Simulation summary

1. CH3C(CH)O* → CH3C(C)O* + H* on the Al-terminated RuAl(100) surface: r²SCAN+rVV10//rev-vdW-DF2 (remark: the same calculation in rev-vdW-DF2 missed its lab check; a much lower path may exist) barrier height from the adsorbed reactant to the transition state 1.35 eV
2. pair of neutral Al and P atoms in vacuum, lowest-energy state found, with respect to the isolated atoms: scalar-relativistic Hartree-Fock (remark: not checked against measurements) potential energy of interaction with the atoms 0.4 Å apart 957.2 eV, potential energy of interaction with the atoms 0.45 Å apart 743.6 eV, potential energy of interaction with the atoms 0.5 Å apart 554.2 eV, potential energy of interaction with the atoms 0.6 Å apart 312.5 eV, potential energy of interaction with the atoms 0.7 Å apart 186.7 eV, potential energy of interaction with the atoms 0.8 Å apart 118.4 eV
3. reaction Ni(EtCp)2* → Ni(cyclo[C(CHCH3)CHCHCHCH])(EtCp)* + H* on Al/Ni-terminated NiAl(110): harmonic transition-state theory on r²SCAN+rVV10//rev-vdW-DF2 (remark: the same calculation in rev-vdW-DF2 missed its lab check on barriers) log10 k_fwd (s⁻¹) at 200 °C 2.2, log10 k_fwd (s⁻¹) at 300 °C 3.9, log10 k_fwd (s⁻¹) at 400 °C 5.2, log₁₀(k_−1/s⁻¹), reverse step, per site with θ = 1 for each reacting adsorbate, T = 300 °C 0.6, log10 of the reaction probability per incident gas molecule at 300 °C -6.4
4. gas-phase electron–WBr5 collision process yielding the WBr4⁺ fragment ion, a neutral Br atom and 2 free electrons: r²SCAN-D4//ωB97X-D3(BJ) (remark: not checked against measurements) thermodynamic energy threshold E_thr at 0 K 9.86 eV
5. bare Si0.5Ge0.5(100), with buckled dimers (p(2×2)), reaction Ge2H6 → GeH2* + H* + GeH3* (in which further bonds part too), 1.22 nm² cell, gas at 10 Pa: transition-state theory on HSE06-D3(BJ)//r²SCAN+rVV10 (remark: r2SCAN+rVV10 missed its lab check on sticking probabilities; a lower path may exist; one random arrangement of the alloy; other bonds change too; with estimated vibrations) lg(r_net / s⁻¹) per site, competing pathways excluded, T = 150 °C 2.4, lg(r_net / s⁻¹) per site, competing pathways excluded, T = 250 °C 1.8, lg(r_net / s⁻¹) per site, competing pathways excluded, T = 350 °C 1.5, lg(r_net / s⁻¹) per site, competing pathways excluded, T = 450 °C 1.2
6. CH3CCH3 adsorbed on the Si-terminated C54 TiSi2(111) surface: rev-vdW-DF2 shortest adsorbate-to-substrate C–Si bond distance 1.86 Å, shortest adsorbate-to-substrate C–Ti bond distance 2.30 Å, maximum C–H bond distance in the adsorbate 1.11 Å, C–C bond length in the adsorbate 1.53 Å
7. initially bare HfO2(-111) (monoclinic phase) + 6.9 HF/nm² adsorbed, reaction HF(g) → HF(surface, split or whole), 1.31 nm^2 surface supercell: rev-vdW-DF2//r²SCAN+rVV10 (remark: not checked against measurements; a rebuilt layer, which a real surface needn't reach) coverage-averaged reaction energy, 0 → this coverage -1.65 eV, incremental reaction energy, averaged from 5.3 per nm² up to this coverage -1.42 eV
8. β-Si3N4, iron at the silicon position (FeSi), charge -2, spin 2, about Cs symmetry, nucleus: N with 2 Si at 1.66 Å and 1 Fe at 1.97 Å, 1.97 Å from the atom with the most spin: HSE ¹⁴N isotropic hyperfine coupling constant 3.03 MHz, ¹⁴N anisotropic hyperfine constant b (A∥ = a + 2b) 0.54 MHz, site spin magnetisation (Voronoi-cell integration) 0.067 electrons, s-orbital spin population in the atom's PAW sphere 0.004 electrons, net p-electron spin within the atom's projector augmented-wave sphere 0.024 electrons
9. gaseous VEtCl3, name: trichloro(ethyl)vanadium: ωB97M-V//ωB97X-D3(BJ) (remark: not checked against measurements) vertical ionization energy 8.96 eV, adiabatic ionization energy 8.72 eV, EA (vertical) 2.92 eV, adiabatic electron affinity 3.45 eV, vertical electron detachment energy of the anion 3.88 eV
10. Al3Sc (Pm-3m), free-standing 1.3 nm thick (110) film, 9 atomic layers, both faces Al-terminated, 300 K, current along [1-10]: PBEsol on rescaled r²SCAN geometries (remark: not checked against measurements) G_ball/W 7.27 G₀/nm, specific ballistic conductance Gb/A 0.435 ×10¹⁵ S/m², specific ballistic conductance (G/A) divided by its bulk value 0.754, σ/σ_bulk in the constant relaxation time approximation with τ = τ_bulk 0.435
11. amorphous InGaZnO4 (cooled at 3 K/ps), O atom (bonded to 1 Ga and 2 Zn; 3.98 Å from the defect) at an O vacancy holding one H (charge -1; as H on metal; the missing O was bonded to 1 In, 1 Ga and 1 Zn; nearest metals In at 1.7 Å, Ga at 1.8 Å, Zn at 2.1 Å, Zn at 2.8 Å and Ga at 3.1 Å): r²SCAN (remark: such values missed their lab check; a learned potential made the glass; metals trap two of the electrons, and in HSE06 such forms are almost never as stable as charge +1) ¹⁷O C_Q 4.52 MHz, asymmetry ηQ of the quadrupole coupling tensor 0.38
12. β-ZrSi (Cmcm): RPBE (remark: not checked against measurements) ρ₀λ product along a (constant mean free path approximation) 26.8 ×10⁻¹⁶ Ω m², ρλ along the b axis at constant λ 24.1 ×10⁻¹⁶ Ω m², (ρ₀λ)_c, constant mean free path 21.3 ×10⁻¹⁶ Ω m², directionally averaged resistivity–mean free path product, constant-λ approximation 23.8 ×10⁻¹⁶ Ω m²
13. bare Mo(110) versus amorphous SiO2 with 4.1 OH per nm², initial uptake of dicarbonyl(methylcyclopentadienyl)(nitrosyl)molybdenum after the inhibitor acetylacetone (enol) (100 Pa; a full layer wherever it stays), precursor at 10 Pa: transition-state theory on r²SCAN+rVV10 (no better than guessing on published processes) (remark: this method missed its lab check on sticking probabilities; first steps on ideal surfaces, not a film's selectivity; one patch of a glass that a learned potential made; the slab has a lower form; this approach missed its lab check on selectivity; uptake on Mo(110) is rough) log10[uptake rate on Mo(110) / uptake rate on SiO2] at 150 °C -11.9, log10[uptake rate on Mo(110) / uptake rate on SiO2] at 250 °C -10.3, log10[uptake rate on Mo(110) / uptake rate on SiO2] at 350 °C -9.1
14. Zr3O (R-3c), r2SCAN lattice parameters and atomic positions: HSE06 + Boltzmann transport with a constant mean free path (remark: the same calculation in r2SCAN missed its lab check; a component's sign depends on the scattering that is assumed; so anisotropic that a polycrystal's value can lie far from the mean) ordinary low-field Hall coefficient RH for B ∥ a at 295 K (negative for electrons) -7.05 ×10⁻¹⁰ m³/C, low-field ordinary Hall coefficient RH at 295 K for B ∥ c -14.7 ×10⁻¹⁰ m³/C, ordinary Hall effect (OHE) coefficient averaged over orientations at 295 K (weak field, negative for electrons) -9.59 ×10⁻¹⁰ m³/C
15. gaseous Nb(O)H, name: hydridooxoniobium: PBE0-D3(BJ)//ωB97X-D3(BJ) (remark: not checked against measurements; a ground state's spin is unsure) adiabatic electron affinity 1.09 eV, vertical electron detachment energy of the anion 1.26 eV
16. lone Au adatom on a suspended h-BN sheet, one layer thick, with a tetravacancy of one N and its three neighbours, its 6 edge atoms each saturated with one H: HSE06+rVV10 on r²SCAN+rVV10 geometries (remark: the same calculation in r2SCAN+rVV10 missed its lab check) −ΔE_ads at the most stable site, relative to the free atom 0.40 eV, energy at the top of the pass-through barrier, relative to the atom far from the sheet 0.84 eV, lowest-energy-site energy with respect to an adatom on the pristine monolayer -0.08 eV, energy at the top of the pass-through path measured from the adatom state on the pristine monolayer 1.17 eV
17. aqueous-phase Ge–Ge cleavage reaction of Ge(GeH3)(OH)2-GeH3 (a cluster model for Ge) with HF, associative pathway, 3 additional explicit waters, etchant concentration 1 mol/L: ωB97M-V/SMD//B3LYP-D4 (remark: this method missed its lab check; ωB97M-V's barriers for Ge and SiGe are far above those from measured etch rates) Gibbs energy of activation at 25 °C taken as the largest increase from the reactants or any preceding minimum 130.4 kJ mol⁻¹, base-10 logarithm of the per-bond Eyring rate in s⁻¹ at 25 °C and an etchant concentration of 1 mol L⁻¹ -10.1, log_10 of the per-bond second-order Eyring rate constant (M⁻¹ s⁻¹) at 25 °C in the dilute limit -10.1
18. reaction Co(iPr-amd)2* → Co(CH3CH(CH2)NC(CH3)NCH(CH3)CH3)(iPr-amd)* + H* on Al/Co-terminated CoAl(110), iPr-amd: N,N'-diisopropylacetamidinate: harmonic transition-state theory on RPBE//rev-vdW-DF2 (remark: the program warned about an electronic state; may be bound too weakly, as this method favours another spin; the reactant is unbound in this method, so this means little) log10 k_fwd (s⁻¹) at 200 °C -4.3, log10 k_fwd (s⁻¹) at 300 °C -1.8, log10 k_fwd (s⁻¹) at 400 °C -0.1
19. CoYGe2 (Cmcm), r²SCAN meta-GGA geometry, axes labelled b, a, c from longest to shortest: HSE06 + Boltzmann transport with a constant mean free path (remark: not checked against measurements) transverse ordinary magnetoresistance Δρ/ρ0 (three-axis mean, B × mean free path = 100 T·nm) 1.3 %, transverse ordinary magnetoresistance Δρ/ρ0 (three-axis mean, B × mean free path = 1000 T·nm) 37 %, ordinary (orbital) longitudinal magnetoresistance averaged over three axes at a field–mean-free-path product of 100 T nm 0.65 %, ordinary (orbital) longitudinal magnetoresistance averaged over three axes at a field–mean-free-path product of 1000 T nm 18 %
20. monoclinic ZrO2 (P21/c), S on O's site, in its lowest form at each charge: DD-r²SCAN (remark: not checked against measurements) relaxation volume ΔV_rel of the 0 charge state 1.1 Å³, formation energy sensitivity to equibiaxial tensile strain in the (001) plane for the defect with charge 0, ∂E_form/∂ε -284 meV/%, dE_f/dε (uniaxial stress ∥ [100], tensile ε > 0, q = 0) 13 meV/%
21. bare α-Al2O3(0001), surface Al atom (bonded to 3 O, and to Cl of the adsorbate; 0.5 Å above the adsorbate-free surface's top heavy atom) beside reacted SiMeCl3 (split into CH3Cl2Si (on Al and O) and Cl (on Al)), coverage 0.73 per nm²: r²SCAN+rVV10 (remark: other products may be lower) shortest Al–O bond 1.74 Å, longest Al–O bond length 1.77 Å, Al–Cl(ads) bond length 2.14 Å
22. gas-phase dissociative electron attachment e⁻ + MgH(iPr) → Mg(iPr)⁻ + H: ωB97M-V//ωB97X-D3(BJ) (remark: not checked against measurements) thermodynamic energy threshold E_thr at 0 K 2.05 eV
23. otherwise H-covered Ge(110), reaction Sb(CH3)3(g) → Sb(CH3)2* + CH3* (dissociative adsorption) at two bonded surface atoms (bare Ge and bare Ge), 1.36 nm² cell: HSE06-D3(BJ)//r²SCAN+rVV10 with a ωB97M-V cluster correction (remark: not checked against measurements) adsorption energy prior to reaction, negative for binding -1.31 eV, reaction energy relative to the separated reactants -2.37 eV
24. gas-phase reaction [MoOCl4]2 → 2 MoOCl4: r²SCAN-D4//PBE0-D3(BJ) (remark: not checked against measurements) Δ_dissH(298 K) 31.9 kJ mol⁻¹
25. gas-phase dissociative electron attachment e⁻ + Rh(OMe)2 → Rh(OMe)⁻ + OCH3: B2GP-PLYP-D3(BJ)//ωB97X-D3(BJ) (remark: not checked against measurements; a ground state's spin is unsure) thermodynamic energy threshold E_thr at 0 K 2.10 eV
26. Se-site Ru in free-standing 2H-WSe2 single layer: HSE (remark: such values missed their lab check) charge-state transition level (+/0) referenced to the VBM 0.23 eV, charge-state transition level (+/0) under the CBM 1.85 eV, vacuum-aligned ε(+1/0) -5.25 eV, charge-state transition level (0/-) referenced to the VBM 1.85 eV, charge-state transition level (0/-) under the CBM 0.23 eV, vacuum-aligned ε(0/-1) -3.62 eV
27. H interstitial (H_i) near the interface, m-ZrO2(001) on a-SiO2, 4.7 Å into the monoclinic ZrO2 from interface 1, bonded to 1 O at charge +1, bonded to 3 Zr at charge -1, Fermi level at the VBM of monoclinic ZrO2, against H2 molecules: r²SCAN (remark: one site in one model; not checked against measurements) formation energy for a defect charge of +1 -1.96 eV, formation energy for a defect charge of -1 4.45 eV
28. bare TiN(100), reaction Ru(tmm)(CO)3 → Ru(tmm)(CO)2* + CO* (Ru(tmm)(CO)3 = tricarbonyl(trimethylenemethane)ruthenium) at a full inhibitor layer of ethanethiol (bound by EtSH → C2H5S* + ½ H2; 5.0 per nm²), 1.78 nm² cell, gas at 10 Pa: transition-state theory on rev-vdW-DF2//r²SCAN+rVV10 (remark: not checked against measurements; a higher saddle may lie on the way; from a constrained structure, not a true saddle; its electronic state is in doubt; with estimated vibrations) lg(k/s⁻¹) for the reaction starting from the adsorbed state, 250 °C -7.1
29. unsupported (210) nanosheet of 14 cation layers taken from cubic rock-salt MgO (Fm-3m), unpassivated: r²SCAN+rVV10 (remark: this method missed its lab check) cation interlayer relaxation Δd_1,2 vs. bulk (counted from the surface inward, top and bottom averaged) 2.1 %, cation interlayer relaxation Δd_2,3 vs. bulk (counted from the surface inward, top and bottom averaged) -21.9 %, cation interlayer relaxation Δd_3,4 vs. bulk (counted from the surface inward, top and bottom averaged) 15.7 %, cation interlayer relaxation Δd_4,5 vs. bulk (counted from the surface inward, top and bottom averaged) -3.0 %, cation interlayer relaxation Δd_5,6 vs. bulk (counted from the surface inward, top and bottom averaged) -0.6 %, cation interlayer relaxation Δd_6,7 vs. bulk (counted from the surface inward, top and bottom averaged) 0.4 %
30. the reaction CHC(CH)CH* → CHCCH* + CH* on Si-terminated hexagonal MoSi2(10-11): RPBE//rev-vdW-DF2 (remark: not checked against measurements) ΔrE for separately adsorbed species -0.13 eV
31. RuSi growth by thermal ALD on CsCl-type RuSi(110) with Ru/Si termination (Ru(CO)5 pulsed first, Si2H6 second), doses: 10 Pa for 2 s then 100 Pa for 10 s, with 5 s purges: a mean-field microkinetic model on optB88-vdW//rev-vdW-DF2 (worse than guessing on published processes) (remark: this model missed its lab check; growth from the precursor alone may be false; the model has no sink for the precursor's carbon, so any that stays limits growth; unlimited, CVD-like growth from an endless supply of gas, off the film's composition, with solid C favoured) net areal density of Ru atoms added per cycle at 100 °C 1.5 atoms/nm², net areal density of Si atoms added per cycle at 100 °C 2.3 atoms/nm², net areal density of Ru atoms added per cycle at 200 °C 390 atoms/nm², net areal density of Si atoms added per cycle at 200 °C 590 atoms/nm², net areal density of Ru atoms added per cycle at 400 °C 130000 atoms/nm², net areal density of Si atoms added per cycle at 400 °C 200000 atoms/nm²
32. gas-phase ion-pair formation e⁻ + Ta(CH2Ph)Cl4 → TaCl4⁻ + CH2Ph⁺ + e⁻: B2GP-PLYP-D3(BJ)//ωB97X-D3(BJ) (remark: not checked against measurements; a ground state's spin is unsure) thermodynamic energy threshold E_thr at 0 K 7.66 eV